Relaxed structures from a DFT study of H2O adsorbed on Rh(211) precovered with 7.5 O per nm²

They can include metastable forms and reference structures, such as a clean host or a free molecule. Learned potentials proposed many of the starting structures, and made any amorphous part.

A slab (H2O9Rh72), relaxed in rev-vdW-DF2 with the first 36 atoms held:
83
Lattice="10.4379 0 0 -2.0876 10.227 0 0 0 25" pbc="T T F"
Rh 9.394 0.852 6
Rh 7.307 2.557 6
Rh 5.219 4.261 6
Rh 3.131 5.966 6
Rh 1.044 7.67 6
Rh -1.044 9.375 6
Rh 3.479 0 6.778
Rh 1.392 1.704 6.778
Rh -0.696 3.409 6.778
Rh 7.654 5.114 6.778
Rh 5.567 6.818 6.778
Rh 3.479 8.523 6.778
Rh 5.915 0.852 7.556
Rh 3.827 2.557 7.556
Rh 1.74 4.261 7.556
Rh -0.348 5.966 7.556
Rh 8.002 7.67 7.556
Rh 5.915 9.375 7.556
Rh 0 0 8.334
Rh 8.35 1.704 8.334
Rh 6.263 3.409 8.334
Rh 4.175 5.114 8.334
Rh 2.088 6.818 8.334
Rh 0 8.523 8.334
Rh 2.436 0.852 9.112
Rh 0.348 2.557 9.112
Rh 8.698 4.261 9.112
Rh 6.611 5.966 9.112
Rh 4.523 7.67 9.112
Rh 2.436 9.375 9.112
Rh 6.959 0 9.89
Rh 4.871 1.704 9.89
Rh 2.783 3.409 9.89
Rh 0.696 5.114 9.89
Rh -1.392 6.818 9.89
Rh 6.959 8.523 9.89
Rh 9.383 0.849 10.606
Rh 7.296 2.559 10.647
Rh 3.116 5.961 10.641
Rh -1.05 9.369 10.613
Rh 5.198 4.255 10.678
Rh 1.022 7.671 10.669
Rh 1.384 1.696 11.407
Rh 9.729 3.399 11.443
Rh 7.649 5.104 11.384
Rh 3.488 8.525 11.378
Rh 1.379 10.205 11.412
Rh 5.543 6.794 11.452
Rh 5.941 0.856 12.229
Rh 3.856 2.537 12.161
Rh 1.735 4.244 12.184
Rh -0.341 5.938 12.171
Rh 8.003 7.651 12.189
Rh 5.922 9.378 12.186
Rh 10.417 0.038 12.893
Rh 8.375 1.678 12.942
Rh 6.229 3.382 13.046
Rh 2.053 6.864 12.99
Rh -0.068 8.554 13.035
Rh 4.103 5.126 13.08
Rh 2.452 0.822 13.682
Rh 0.326 2.487 13.738
Rh 6.618 5.982 13.75
Rh 2.42 9.387 13.71
Rh 8.699 4.18 13.822
Rh 4.583 7.667 13.812
Rh 2.858 3.236 14.616
Rh 0.951 5.046 14.604
Rh -1.252 6.729 14.588
Rh 7.266 8.616 14.612
Rh 7.185 0.087 14.671
Rh 4.907 1.585 14.715
O 6.875 4.289 14.682
O 2.76 7.74 14.655
O 2.932 5.121 14.844
O -1.208 8.648 14.823
O -0.816 5.041 15.397
O 5.496 8.557 15.377
O 3.057 1.496 15.454
O 6.562 1.589 15.587
H 9.586 1.256 15.791
O -0.07 1.85 15.855
H 0.681 1.282 16.126

A slab (H2O9Rh72), relaxed in rev-vdW-DF2 with the first 36 atoms held:
83
Lattice="10.4379 0 0 -2.0876 10.227 0 0 0 25" pbc="T T F"
Rh 9.394 0.852 6
Rh 7.307 2.557 6
Rh 5.219 4.261 6
Rh 3.131 5.966 6
Rh 1.044 7.67 6
Rh -1.044 9.375 6
Rh 3.479 0 6.778
Rh 1.392 1.704 6.778
Rh -0.696 3.409 6.778
Rh 7.654 5.114 6.778
Rh 5.567 6.818 6.778
Rh 3.479 8.523 6.778
Rh 5.915 0.852 7.556
Rh 3.827 2.557 7.556
Rh 1.74 4.261 7.556
Rh -0.348 5.966 7.556
Rh 8.002 7.67 7.556
Rh 5.915 9.375 7.556
Rh 0 0 8.334
Rh 8.35 1.704 8.334
Rh 6.263 3.409 8.334
Rh 4.175 5.114 8.334
Rh 2.088 6.818 8.334
Rh 0 8.523 8.334
Rh 2.436 0.852 9.112
Rh 0.348 2.557 9.112
Rh 8.698 4.261 9.112
Rh 6.611 5.966 9.112
Rh 4.523 7.67 9.112
Rh 2.436 9.375 9.112
Rh 6.959 0 9.89
Rh 4.871 1.704 9.89
Rh 2.783 3.409 9.89
Rh 0.696 5.114 9.89
Rh -1.392 6.818 9.89
Rh 6.959 8.523 9.89
Rh 5.223 4.236 10.63
Rh 3.12 5.954 10.62
Rh -1.045 9.363 10.628
Rh 9.388 0.832 10.677
Rh 7.299 2.541 10.716
Rh 1.054 7.647 10.659
Rh 1.371 1.7 11.415
Rh 5.557 6.81 11.375
Rh 3.466 8.494 11.434
Rh 1.379 10.225 11.418
Rh 9.714 3.379 11.45
Rh 7.617 5.088 11.457
Rh 5.906 0.861 12.169
Rh 3.822 2.562 12.171
Rh 1.715 4.271 12.172
Rh -0.364 5.98 12.162
Rh 8.002 7.665 12.155
Rh 5.892 9.385 12.159
Rh 4.197 5.116 12.873
Rh 0.053 8.518 12.929
Rh -2 10.175 13.016
Rh 8.4 1.685 13.112
Rh 2.125 6.787 13.053
Rh 6.227 3.437 13.158
Rh 2.428 0.876 13.711
Rh 8.644 4.288 13.738
Rh 6.593 6.035 13.75
Rh 4.524 7.674 13.724
Rh 2.397 9.321 13.717
Rh 0.38 2.592 13.752
Rh 6.818 0.024 14.641
Rh 2.789 3.722 14.589
Rh 0.587 5.211 14.601
Rh -1.366 7.056 14.621
Rh 6.838 8.6 14.601
Rh 4.85 1.635 14.694
O 5.124 3.538 14.822
O 2.453 5.665 14.793
O -1.653 8.992 14.771
O 8.645 0.51 14.869
O 5.709 7.081 15.204
O 2.893 1.886 15.357
O 9.239 5.233 15.353
O 2.956 10.03 15.439
H 9.806 1.363 15.78
O 0.071 2.069 15.85
H 0.905 1.643 16.144

A slab (H2O9Rh72), relaxed in rev-vdW-DF2 with the first 36 atoms held:
83
Lattice="10.4379 0 0 -2.0876 10.227 0 0 0 25" pbc="T T F"
Rh 9.394 0.852 6
Rh 7.307 2.557 6
Rh 5.219 4.261 6
Rh 3.131 5.966 6
Rh 1.044 7.67 6
Rh -1.044 9.375 6
Rh 3.479 0 6.778
Rh 1.392 1.704 6.778
Rh -0.696 3.409 6.778
Rh 7.654 5.114 6.778
Rh 5.567 6.818 6.778
Rh 3.479 8.523 6.778
Rh 5.915 0.852 7.556
Rh 3.827 2.557 7.556
Rh 1.74 4.261 7.556
Rh -0.348 5.966 7.556
Rh 8.002 7.67 7.556
Rh 5.915 9.375 7.556
Rh 0 0 8.334
Rh 8.35 1.704 8.334
Rh 6.263 3.409 8.334
Rh 4.175 5.114 8.334
Rh 2.088 6.818 8.334
Rh 0 8.523 8.334
Rh 2.436 0.852 9.112
Rh 0.348 2.557 9.112
Rh 8.698 4.261 9.112
Rh 6.611 5.966 9.112
Rh 4.523 7.67 9.112
Rh 2.436 9.375 9.112
Rh 6.959 0 9.89
Rh 4.871 1.704 9.89
Rh 2.783 3.409 9.89
Rh 0.696 5.114 9.89
Rh -1.392 6.818 9.89
Rh 6.959 8.523 9.89
Rh 7.285 2.556 10.628
Rh 1.026 7.668 10.629
Rh 9.363 0.847 10.675
Rh 5.194 4.276 10.669
Rh 3.102 5.961 10.678
Rh -1.069 9.392 10.662
Rh 1.363 1.683 11.448
Rh 9.734 3.391 11.389
Rh 7.661 5.097 11.433
Rh 3.471 8.506 11.392
Rh 1.405 10.211 11.424
Rh 5.536 6.793 11.459
Rh 5.934 9.34 12.149
Rh 5.916 0.858 12.159
Rh 3.849 2.543 12.186
Rh 1.759 4.232 12.156
Rh -0.343 5.968 12.157
Rh 8.02 7.661 12.169
Rh 6.229 3.459 12.946
Rh -0.027 8.579 12.932
Rh 8.259 1.79 13.011
Rh 2.001 6.907 13.021
Rh 10.384 0.037 13.104
Rh 4.13 5.154 13.112
Rh 2.429 0.774 13.704
Rh 0.382 2.555 13.741
Rh 6.629 5.895 13.727
Rh 8.78 4.277 13.759
Rh 4.56 7.675 13.751
Rh 2.525 9.405 13.756
Rh 2.999 3.257 14.638
Rh 0.907 4.988 14.621
Rh -1.082 6.848 14.634
Rh 5.121 10.1 14.582
Rh 5.212 1.732 14.719
Rh 7.181 8.354 14.653
O 9.271 0.014 14.848
O 7.157 1.876 14.77
O 2.986 5.142 14.844
O 0.856 6.983 14.775
O -0.42 3.63 15.201
O 3.757 8.777 15.225
O 3.306 1.468 15.299
O 7.525 6.574 15.34
H 3.385 10.183 16.87
O 5.331 0.912 17.032
H 4.384 0.985 17.253

A slab (H2O9Rh72), relaxed in rev-vdW-DF2 with the first 36 atoms held:
83
Lattice="10.4379 0 0 -2.0876 10.227 0 0 0 25" pbc="T T F"
Rh 9.394 0.852 6
Rh 7.307 2.557 6
Rh 5.219 4.261 6
Rh 3.131 5.966 6
Rh 1.044 7.67 6
Rh -1.044 9.375 6
Rh 3.479 0 6.778
Rh 1.392 1.704 6.778
Rh -0.696 3.409 6.778
Rh 7.654 5.114 6.778
Rh 5.567 6.818 6.778
Rh 3.479 8.523 6.778
Rh 5.915 0.852 7.556
Rh 3.827 2.557 7.556
Rh 1.74 4.261 7.556
Rh -0.348 5.966 7.556
Rh 8.002 7.67 7.556
Rh 5.915 9.375 7.556
Rh 0 0 8.334
Rh 8.35 1.704 8.334
Rh 6.263 3.409 8.334
Rh 4.175 5.114 8.334
Rh 2.088 6.818 8.334
Rh 0 8.523 8.334
Rh 2.436 0.852 9.112
Rh 0.348 2.557 9.112
Rh 8.698 4.261 9.112
Rh 6.611 5.966 9.112
Rh 4.523 7.67 9.112
Rh 2.436 9.375 9.112
Rh 6.959 0 9.89
Rh 4.871 1.704 9.89
Rh 2.783 3.409 9.89
Rh 0.696 5.114 9.89
Rh -1.392 6.818 9.89
Rh 6.959 8.523 9.89
Rh 7.29 2.553 10.628
Rh 1.025 7.665 10.623
Rh 9.364 0.849 10.678
Rh 5.194 4.278 10.664
Rh 3.102 5.957 10.677
Rh -1.07 9.392 10.661
Rh 9.736 3.396 11.397
Rh 7.668 5.093 11.425
Rh 3.473 8.503 11.387
Rh 1.401 10.214 11.426
Rh 1.363 1.679 11.456
Rh 5.538 6.791 11.456
Rh 5.922 0.854 12.156
Rh 3.844 2.55 12.17
Rh 1.755 4.229 12.155
Rh -0.356 5.982 12.178
Rh 8.02 7.657 12.171
Rh 5.934 9.344 12.158
Rh 6.232 3.458 12.931
Rh -0.019 8.58 12.92
Rh 8.266 1.795 13.022
Rh 2.004 6.898 13.004
Rh 10.392 0.035 13.112
Rh 4.113 5.143 13.121
Rh 2.457 0.778 13.724
Rh 0.389 2.549 13.745
Rh 6.62 5.874 13.717
Rh 4.554 7.66 13.743
Rh 8.798 4.31 13.778
Rh 2.517 9.386 13.751
Rh 5.184 1.721 14.636
Rh 0.921 4.967 14.626
Rh 7.146 8.342 14.607
Rh 5.086 10.095 14.629
Rh 3.019 3.22 14.664
Rh -0.99 6.918 14.723
O 7.122 1.861 14.771
O 0.977 6.954 14.781
O 9.264 0.003 14.86
O 2.997 5.097 14.873
O -0.41 3.619 15.208
O 3.748 8.74 15.204
O 7.566 6.577 15.278
O 3.351 1.434 15.355
H -0.865 9.149 16.415
O -0.603 8.232 16.631
H 0.376 8.234 16.6

A slab (O8Rh72), relaxed in rev-vdW-DF2 with the first 36 atoms held:
80
Lattice="10.4379 0 0 -2.0876 10.227 0 0 0 25" pbc="T T F"
Rh 9.394 0.852 6
Rh 7.307 2.557 6
Rh 5.219 4.261 6
Rh 3.131 5.966 6
Rh 1.044 7.67 6
Rh -1.044 9.375 6
Rh 3.479 0 6.778
Rh 1.392 1.704 6.778
Rh -0.696 3.409 6.778
Rh 7.654 5.114 6.778
Rh 5.567 6.818 6.778
Rh 3.479 8.523 6.778
Rh 5.915 0.852 7.556
Rh 3.827 2.557 7.556
Rh 1.74 4.261 7.556
Rh -0.348 5.966 7.556
Rh 8.002 7.67 7.556
Rh 5.915 9.375 7.556
Rh 0 0 8.334
Rh 8.35 1.704 8.334
Rh 6.263 3.409 8.334
Rh 4.175 5.114 8.334
Rh 2.088 6.818 8.334
Rh 0 8.523 8.334
Rh 2.436 0.852 9.112
Rh 0.348 2.557 9.112
Rh 8.698 4.261 9.112
Rh 6.611 5.966 9.112
Rh 4.523 7.67 9.112
Rh 2.436 9.375 9.112
Rh 6.959 0 9.89
Rh 4.871 1.704 9.89
Rh 2.783 3.409 9.89
Rh 0.696 5.114 9.89
Rh -1.392 6.818 9.89
Rh 6.959 8.523 9.89
Rh 9.383 0.847 10.609
Rh 7.294 2.558 10.648
Rh 3.116 5.96 10.641
Rh -1.05 9.367 10.616
Rh 5.196 4.254 10.68
Rh 1.021 7.67 10.671
Rh 1.39 1.695 11.395
Rh 9.723 3.403 11.421
Rh 7.648 5.104 11.385
Rh 3.489 8.523 11.378
Rh 1.379 10.204 11.415
Rh 5.541 6.793 11.454
Rh 5.942 0.854 12.226
Rh 3.854 2.533 12.169
Rh 1.739 4.249 12.179
Rh -0.345 5.937 12.17
Rh 8.002 7.652 12.189
Rh 5.925 9.378 12.191
Rh 10.422 0.053 12.91
Rh 8.385 1.68 12.95
Rh 6.232 3.384 13.042
Rh 2.049 6.857 12.993
Rh -0.068 8.551 13.036
Rh 4.1 5.122 13.09
Rh 2.429 0.814 13.698
Rh 0.335 2.511 13.675
Rh 2.423 9.384 13.712
Rh 8.706 4.162 13.839
Rh 6.62 5.983 13.752
Rh 4.581 7.661 13.815
Rh 2.825 3.222 14.638
Rh 0.942 5.03 14.61
Rh -1.251 6.718 14.588
Rh 7.274 8.613 14.612
Rh 7.171 0.082 14.662
Rh 4.915 1.595 14.701
O 6.875 4.291 14.68
O 2.757 7.734 14.654
O 2.923 5.11 14.847
O -1.202 8.633 14.811
O 3.09 1.485 15.438
O -0.821 5.036 15.411
O 5.503 8.562 15.369
O 6.574 1.603 15.554
